r²SCAN+rVV10 predicts that LaScInN3 (space group No. 44) has an enthalpy of formation of -1.2 eV atom⁻¹.